Calculated properties

GGA-PBEsol predicts that C at the Σ9 (111)/(1̄1̄5)[11̄0] ATGB of fcc Cu (one impurity atom per 1.00 nm²) (remark: only its sign in r2SCAN was checked against measurements) has a Rice-Wang embrittlement energy per solute atom, signed negative for embrittlers and positive for cohesion enhancers, solute at its lowest-energy site on either fracture surface of -0.32 eV.